DD-PBE0 on r2SCAN geometries run on one Co interstitial in phosphorus-doped silica glass with one P per eight Si, averaged over the lowest-energy site in each cell (remark: not checked against measurements; the glass is a bond-switching model) finished: transition level above valence band (+2/+1) = 5.32 eV, transition level above valence band (+1/0) = 5.85 eV, transition level above valence band (0/-1) = 7.87 eV
hybrid DFT (HSE06) run on magnesium aluminate spinel, Pt at the Mg position (Pt_Mg) (remark: spin-orbit coupling matters here, and is left out; less sure for a partly filled d or f shell; the host's gap may be too narrow) finished: transition level above valence band (0/-1) = 4.41 eV, transition level below conduction band (0/-1) = 2.77 eV, transition level above valence band (-1/-2) = 4.93 eV, transition level below conduction band (-1/-2) = 2.25 eV
DD-r2SCAN run on tetragonal SrTiO3 (space group I4/mcm), Co on Ti's site, net spin 3 μB at charge 0 and 4 μB at charge -1, in a metastable form at charge 0 (remark: depends on the cell's size; the host itself traps this carrier about as well; may include a distortion of the host itself) finished: transition level above valence band (0/-1) = 0.79 eV, transition level below conduction band (0/-1) = 2.96 eV
hybrid DFT (HSE06) run on 4H-silicon carbide, defect pair of Be at the Si position and vanadium at the Si position, minimum-energy configuration at every charge state (remark: not checked against measurements) finished: transition level above valence band (0/-1) = 0.63 eV, pressure coefficient of the transition level's height above the valence band (0/-1) = -3 meV/GPa, pressure coefficient of the transition level's depth below the conduction band (0/-1) = 6 meV/GPa
DFT (r2SCAN) run on interstitial Ru in amorphous Ge2As3Se5, averaged over the lowest-energy site in each cell (remark: not checked against measurements; a learned potential made the glass; the guest binds to a flaw of the glass in some cells) finished: transition level above valence band (+1/0) = 0.27 eV, transition level above valence band (0/-1) = 0.92 eV
DD-r2SCAN run on wurtzite GaN (space group P63mc), B on Ga's site next to Li on Ga's site, net spin 0 μB at charge 0 and 1 μB at charge -1 (remark: the same atoms are lower as another defect) finished: transition level above valence band (0/-1) = 0.71 eV, transition level below conduction band (0/-1) = 2.98 eV
hybrid DFT (HSE06) run on wurtzite AlN (space group P63mc), S on N's site next to a vacancy of Al, net spin 3 μB at charge +1 and 2 μB at charge 0 (remark: the spin is unsure) finished: transition level above valence band (+1/0) = 1.58 eV, transition level below conduction band (+1/0) = 4.01 eV
HSE06 on r2SCAN geometries run on low-density amorphous SiO2 with a single Ga interstitial, averaged over the lowest-energy site in each cell (remark: not checked against measurements; the glass is a bond-switching model) finished: transition level above valence band (+2/+1) = 0.28 eV, transition level above valence band (+1/0) = 5.64 eV
hybrid DFT (HSE06) run on bixbyite In2O3 (space group Ia-3), Mo on In's site next to interstitial O, in its lowest form at each charge (remark: not checked against measurements) finished: transition level above valence band (+3/+1) = 1.16 eV
dielectric-dependent range-separated hybrid r2SCAN run on As_W in free-standing monolayer 2H-WS2 (remark: such values missed their lab check) finished: transition level above valence band (-1/-2) = 2.96 eV, transition level below conduction band (-1/-2) = -0.03 eV, transition level relative to the vacuum level (-1/-2) = -3.47 eV
DFT (r2SCAN) run on α-Al2O3 (space group R-3c), Ga on Al's site next to interstitial O, in its lowest form at each charge (remark: not checked against measurements) finished: transition level above valence band (0/-2) = 3.33 eV, pressure coefficient of the transition level's height above the valence band (0/-2) = 10 meV/GPa, pressure coefficient of the transition level's depth below the conduction band (0/-2) = 39 meV/GPa
DD-RSH-CAM run on triclinic Ge4SeS3 (space group No. 2), Hf at the Ge position (Hf_Ge), atomically ordered alloy, substitution at the 2i Wyckoff site, 3 neighbouring S atoms, average site–S distance 2.44 Å (remark: spin-orbit coupling matters here, and is left out; a less sure level; less sure for a partly filled d or f shell) finished: transition level above valence band (+2/+1) = 0.85 eV, transition level below conduction band (+2/+1) = 0.72 eV, transition level above valence band (+1/0) = 1.13 eV, transition level below conduction band (+1/0) = 0.44 eV
DFT (r2SCAN) run on single Rh interstitial in amorphous SiOₓ, x = 1.5, averaged over the lowest-energy site in each cell (remark: not checked against measurements; the glass is a bond-switching model; charge or spin leaves the guest in some cells; inside a band) finished: transition level above valence band (+3/+2) = -1.49 eV, transition level above valence band (+2/+1) = -0.48 eV
r2SCAN with HSE06 band edges run on Al8SbAs7 (space group F-43m), Ba on Al's site, an ordered alloy, on the 16e site with 4 As neighbours at a mean 2.48 Å (remark: this method missed its lab check) finished: transition level above valence band (0/-1) = 0.82 eV, transition level below conduction band (0/-1) = 0.84 eV
DD-r2SCAN run on magnesium oxide, Pd at the Mg position (Pd_Mg), spin-polarized, total moment 1 μB at charge state -1 and 0 μB at charge state -2 finished: transition level above valence band (-1/-2) = 7.18 eV, transition level below conduction band (-1/-2) = 1.44 eV
DD-RSH-CAM run on HZO (space group No. 4), In at the Zr position (In_Zr), alloy with ordered site occupancies (remark: this method missed its lab check) finished: transition level above valence band (+1/-1) = 1.59 eV
hybrid DFT (HSE06) run on cubic Zn4SeS3 (space group No. 215), Sn at the S position (Sn_S), alloy with ordered site occupancies (remark: a charge may not be stable; the host's gap may be too narrow) finished: transition level above valence band (-1/-2) = 2.81 eV, transition level below conduction band (-1/-2) = 0.22 eV
HISS run on baddeleyite-type hafnium oxide, defect pair of Ti at the Hf position and an O vacancy (Ti_Hf–V_O), O site with 4 Hf ligands, mean bond length 2.20 Å, net spin moment 1 μB when the charge is -1 and 2 μB when it is -2 (remark: this method missed its lab check) finished: transition level above valence band (-1/-2) = 5.78 eV, transition level below conduction band (-1/-2) = 0.80 eV
DD-RSH-CAM run on tetragonal Al2SbAs (space group No. 115), Ge at the Sb position (Ge_Sb), alloy with ordered site occupancies (remark: not converged with the cell's size; spin-orbit coupling matters here, and is left out; this method missed its lab check) finished: transition level above valence band (0/-1) = 0.29 eV, transition level below conduction band (0/-1) = 1.13 eV
G0W0@r2SCAN + r2SCAN relaxation energies run on alpha-beryllium oxide, Bi at the Be position (Bi_Be) (remark: not converged with the cell's size; spin-orbit coupling matters here, and is left out; a charge may not be stable; an unsure finite-size correction; the host's gap may be too narrow; not checked against measurements) finished: transition level above valence band (-4/-5) = 10.13 eV
DD-RSH-CAM run on monoclinic tungsten trioxide (space group No. 14), Pt interstitial (Pt_i) (remark: a lower state may be missing; spin-orbit coupling matters here, and is left out; less sure for a partly filled d or f shell; an unsure finite-size correction; the carriers may be the host's own; a charge may not be stable; this method missed its lab check) finished: transition level above valence band (+6/+5) = 0.95 eV, transition level below conduction band (+6/+5) = 2.91 eV
hybrid DFT (HSE06) run on InAlP2 (space group P-4m2), Nb on Al's site (remark: less sure for a partly filled d or f shell; a charge may not be stable) finished: transition level above valence band (+2/+1) = 0.19 eV, transition level below conduction band (+2/+1) = 2.07 eV
DD-RSH-CAM run on cubic InAl3P4 (space group No. 215), Ta at the Al position (Ta_Al), alloy with ordered site occupancies (remark: spin-orbit coupling matters here, and is left out; less sure for a partly filled d or f shell; a charge may not be stable) finished: transition level above valence band (0/-1) = 2.49 eV, transition level below conduction band (0/-1) = 0.06 eV
hybrid DFT (HSE06) run on germanium, defect pair of a substitutional In atom and the F interstitial (In_Ge–F_i), minimum-energy configuration at every charge state (remark: the pair may not be bound) finished: transition level above valence band (0/-2) = 0.59 eV, pressure coefficient of the transition level's height above the valence band (0/-2) = -20 meV/GPa, pressure coefficient of the transition level's depth below the conduction band (0/-2) = 72 meV/GPa
r2SCAN with HSE06 band edges run on zircon (ZrSiO4), Mn interstitial (Mn_i) (remark: a lower state may be missing; less sure for a partly filled d or f shell; the host's gap may be too narrow) finished: transition level above valence band (+2/+1) = 3.96 eV, transition level below conduction band (+2/+1) = 2.49 eV, transition level above valence band (+1/0) = 5.14 eV, transition level below conduction band (+1/0) = 1.31 eV
hybrid DFT (HSE06) run on C-type scandium oxide, Au at the Sc position (Au_Sc), Wyckoff position 24d, coordinated by 6 O at an average distance of 2.12 Å (remark: spin-orbit coupling matters here, and is left out; less sure for a partly filled d or f shell; a charge may not be stable; the carriers may be the host's own; the host's gap may be too narrow) finished: transition level above valence band (+2/+1) = 1.09 eV, transition level below conduction band (+2/+1) = 4.62 eV
HISS run on CuAu-I ordered InGaAs2 (space group No. 115), Re at the Ga position (Re_Ga), spin-polarized, total moment 1 μB at charge state +1 and 0 μB at charge state 0 (remark: this method missed its lab check) finished: transition level above valence band (+1/0) = 0.50 eV, transition level below conduction band (+1/0) = 0.45 eV
r2SCAN+rVV10 run on adatom of vanadium on free-standing monolayer 2H-MoS2 (remark: such values missed their lab check) finished: transition level above valence band (+2/+1) = -0.24 eV, transition level below conduction band (+2/+1) = 2.00 eV, transition level relative to the vacuum level (+2/+1) = -6.40 eV, transition level above valence band (+1/0) = 0.90 eV, transition level below conduction band (+1/0) = 0.87 eV, transition level relative to the vacuum level (+1/0) = -5.26 eV
DD-RSH-CAM run on tetragonal zinc orthostannate (space group No. 91), Pd at the Zn position (Pd_Zn), Wyckoff 4a site, 6-fold coordinated by O, mean neighbour distance 2.13 Å (remark: less sure for a partly filled d or f shell; the host's gap may be too wide) finished: transition level above valence band (+2/+1) = 2.43 eV, transition level below conduction band (+2/+1) = 2.35 eV, transition level above valence band (+1/0) = 3.55 eV, transition level below conduction band (+1/0) = 1.23 eV
DFT (r2SCAN) run on interstitial Mo in amorphous Ta3N5, averaged over the lowest-energy site in each cell (remark: not checked against measurements; a learned potential made the glass) finished: transition level above valence band (+6/+4) = 1.11 eV, transition level above valence band (+4/+2) = 1.22 eV
DFT (r2SCAN) run on gallium arsenide, defect pair of an As vacancy and the H interstitial (V_As–H_i), spin-polarized, total moment 1 μB at charge state -1 and 0 μB at charge state -2 (remark: one charge is never the lowest (negative U); the same atoms are lower as another defect; this method missed its lab check) finished: transition level above valence band (-1/-2) = 0.79 eV, transition level below conduction band (-1/-2) = 0.17 eV
DD-r2SCAN run on β-gallium oxide, defect pair of Al at the Ga position and an O vacancy (Al_Ga–V_O), O site: 3-fold Ga coordination, mean distance 1.91 Å, Ga site: 6-fold O coordination, mean distance 2.00 Å, net moment 0 μB (q = +2) and 1 μB (q = +1), metastable geometry for q = +2 (remark: one charge is never the lowest (negative U); the pair isn't bound at some charges) finished: transition level above valence band (+2/+1) = 3.87 eV, transition level below conduction band (+2/+1) = 1.67 eV